DFT (PBEsol) run on PuSrO₄(11-20) surface in R-3m, t_film = 7.8 Å finished: mean distance to the closest neighbouring atom = 2.088 Å, z_max − z_min of the slab's atomic positions = 6.077 Å, minimum interatomic distance = 1.922 Å
DFT (PBEsol) run on manganese tetraboride, (010) film, ≈11 Å thick, B → Al substitution at the outermost B sites finished: mean distance to the closest neighbouring atom = 1.809 Å, vertical height h between the lowest and highest atoms = 11.17 Å, separation between a replacement atom and the closest atom in the rest of the thin film = 2.102 Å
DFT (PBEsol) run on Nb2Se, (100) film, about 14 Å thick, with V for the outermost Nb finished: mean distance to the closest neighbouring atom = 2.630 Å, vertical height h between the lowest and highest atoms = 11.78 Å, separation between a replacement atom and the closest atom in the rest of the thin film = 2.536 Å
r2SCAN meta-GGA run on Ru₄NbTi₃(110) surface in P4/mmm, t_film = 10.8 Å finished: mean distance to the closest neighbouring atom = 2.596 Å, z_max − z_min of the slab's atomic positions = 9.073 Å, minimum interatomic distance = 2.472 Å
DFT (PBEsol) run on Al₂VTi, (100) film, ~8 Å slab cut parallel to {110} of the tetragonal parent structure, with Ga occupying the outermost Al sites finished: mean distance to the closest neighbouring atom = 2.662 Å, vertical height h between the lowest and highest atoms = 5.761 Å, separation between a replacement atom and the closest atom in the rest of the thin film = 2.702 Å
HSE06 hybrid DFT run on HgRb₂O₂(110) surface in I4/mmm, t_film = 8.7 Å finished: mean distance to the closest neighbouring atom = 2.280 Å, z_max − z_min of the slab's atomic positions = 5.878 Å, minimum interatomic distance = 1.960 Å
HSE06 hybrid DFT run on CsTlZn2Sb2 in P-3m1, (11-20) surface, 11.3 Å film finished: mean distance to the closest neighbouring atom = 2.901 Å, z_max − z_min of the slab's atomic positions = 10.37 Å, minimum interatomic distance = 2.498 Å
r2SCAN meta-GGA run on Y3Ag2In in P4/mmm, (101) surface, 6.8 Å film finished: mean distance to the closest neighbouring atom = 3.028 Å, z_max − z_min of the slab's atomic positions = 5.382 Å, minimum interatomic distance = 2.964 Å